DFT results

Ta2WMn (P4/mmm)
functional: PBEsol+DMFT
max. long-lived d moment (PM state): 0.158 Bohr magnetons
instantaneous d-shell moment (maximum over sites): 1.848 Bohr magnetons
mass enhancement m*/m: 1.117

Pd1 Pt5 Zn2 (Pbam)
functional: LDA
N(E) within ~0.4 eV of E_F: 0.809 states/eV per atom

Ba3Hf2BiO9 (P-3)
functional: GGA-PBEsol
unit-cell edge length a: 5.976 Å
length of lattice vector c: 7.333 Å

ordered Sn₀.₅Ge₀.₅SeS (P1)
functional: LDA
remark: doubtful: it includes the strain energy of another functional's geometry
GeSeS–SnSeS mixing energy (Pc endmembers as reference): 0.174 meV per atom

Ti5VPd3 (Fmm2)
functional: MACE-MPA-0 (machine-learned potential)
average volume per atom: 15.7 A^3/atom

Al1 Cu2 Ti3 (P4/mmm), neutral titanium on the aluminum site, 24-atom simulation cell, with respect to the elemental phases
functional: GGA-PBEsol
formation energy: 0.94 eV

Sc2PdCu2 (I4/mmm), (110) surface, 11.6 Å film
functional: HSE
calculated E_g: 0.00 eV

Ba2 Ge1 Ni1 (R3m), neutral barium vacancy (site 2 of 2), 28-atom simulation cell, with respect to the elemental phases
functional: GGA-PBEsol
formation energy: 2.13 eV

O2 Sc5 (P-1)
functional: r²SCAN
unit-cell edge length a: 5.532 Å
cell parameter along the b axis: 6.131 Å
length of lattice vector c: 7.650 Å

As4 Mg1 Ru6 (P-6m2), gold-on-ruthenium substitution (4-fold site), site fraction 1/18
functional: GGA-PBEsol
N(E) within ~0.4 eV of E_F: 0.587 states/eV per atom

Hf1 N6 Ti1 Zr4 (P3m1), neutral zirconium vacancy (site 2 of 4), calculated in a cell of 36 atoms
functional: r2SCAN+SOC
N(E) within ~0.4 eV of E_F: 0.311 states/eV per atom

CV2 (P-3m1), Cd substituting for V, 1 in 18
functional: GGA-PBEsol
substitution energy: 3.69 eV

In2Ga2AlN5 (Cm), neutral Ga interstitial, 30-atom cell
functional: r²SCAN
calculated largest energy gap near the Fermi level: 0.738 eV
calculated energy gap between occupied and unoccupied states: 0.000 eV

HfTa2MoC3 (R3m), (11-20) surface, 7.8 Å film
functional: r²SCAN
average distance from each atom to its closest neighbor: 2.107 Å
extent of the slab's atomic coordinates along the surface normal: 6.237 Å
separation of the closest pair of atoms: 1.993 Å

Y4Rh3Bi8 (P-4m2)
functional: LDA
N(E) within ~0.4 eV of E_F: 0.641 states/eV per atom

Al5 As3 In1 P3 (P3m1)
functional: HSE
remark: doubtful: it includes the strain energy of another functional's geometry
ΔH_f: -0.29 eV per atom